Computed values

Formula  Case  Theory  Maximum bond angle θ(Cl-W-N) [°]
gaseous WCl5(NMe3)⁻  triplet, anion of: pentachloro(trimethylamine)tungsten  ωB97X-D3(BJ)  176